- surface reaction Zn(C2H5)(hfac)(ads) → Zn(C2H5)(ads) + hfac(ads) on Ru(0001), hfac: hexafluoroacetylacetonate: r2SCAN+rVV10//rev-vdW-DF2 (remark: the same calculation in rev-vdW-DF2 missed its lab check; the saddle has no imaginary mode on a rigid slab) activation barrier from the adsorbed reactant 0.27 eV, energy of the transition state relative to the gas-phase reactant -3.41 eV
- elementary step CH3CH(CH)NC(CH3)NCH(CH2)CH3* + * → CH3CH(CH)NC(CH3)NCH(CH)CH3* + H* on Co(0001): rev-vdW-DF2 (remark: this method missed its lab check) activation barrier from the adsorbed reactant 0.56 eV
- surface reaction SiClN(CH3)2* → SiN(CH3)2* + Cl* on the Si-terminated IrSi(011) surface (axes b < a < c): RPBE//rev-vdW-DF2 activation barrier from the adsorbed reactant 0.86 eV
- the reaction IrO(Cp)* → IrO* + (Cp)* on Ir(111): optB88-vdW//rev-vdW-DF2 (remark: the same calculation in rev-vdW-DF2 missed its lab check) activation barrier from the adsorbed reactant 0.52 eV